According to r2SCAN+rVV10, FrAsCl6 in #15 has an electric field gradient Vzz at Fr of -5.21 ×10²¹ V/m², a ηQ(Fr) of 0.57, an electric field gradient Vzz at As of -1.08 ×10²¹ V/m², a ηQ(As) of 0.05, a magnitude of e²qQ/h at the As site of 8.10 MHz and a highest-frequency As NQR line of 4.05 MHz.
At the r2SCAN+U level, Ba2LaTi3O9 in Cmmm shows a mean Bader atomic volume of barium of 20.4 Å3, a mean Bader atomic volume of lanthanum of 17.8 Å3, a mean Bader atomic volume of titanium of 7.0 Å3 and a mean Bader atomic volume of oxygen of 12.1 Å3.
At the DFT-r2SCAN level, ScNi5Ge2 in #71 shows an optical dielectric constant (real part, 633 nm) of -7.6 and an imaginary part of the relative permittivity at 633 nm of 17.
At the r2SCAN+rVV10 shifted to the HSE06 gap level, K3Na2AuP2 in #194 shows a long-wavelength limit of the optical refractive index n∞ of 2.45, a high-frequency relative permittivity of 5.99, a refractive index at 589 nm of 3.03, a double refraction at long wavelengths of 0.527, a Δn at 589 nm of 1.102 and a threshold energy for direct absorption of 1 per micrometer of 1.69 eV.
According to r2SCAN+rVV10, Rb2NaLiSe2 in #72 has an electric field gradient Vzz at Rb of 1.81 ×10²¹ V/m², a ηQ(Rb) of 0.50, a magnitude of e²qQ/h at the Rb site of 5.86 MHz, a highest-frequency Rb NQR line of 3.05 MHz, an electric field gradient Vzz at Na of 0.63 ×10²¹ V/m² and a ηQ(Na) of 0.75.
At the DFT-r2SCAN level, scandium monogermanide in #63 shows a color coordinate L* of 72, a colour parameter a* of -2, a b* coordinate in CIELAB colour space of 1 and a C* of 3.
At the DFT-r2SCAN level, Ti5CuSb2 in #140 shows a mean atoms-in-molecules (AIM) charge on Ti of 0.99 e, a mean atoms-in-molecules (AIM) charge on Cu of -1.44 e and a mean atoms-in-molecules (AIM) charge on Sb of -1.76 e.
At the DFT-r2SCAN level, TiCoRhZn in #216 shows a Co–Zn nearest-neighbor distance of 2.56 Å, a Ti–Co nearest-neighbor distance of 2.56 Å and a Ti–Rh nearest-neighbor distance of 2.56 Å.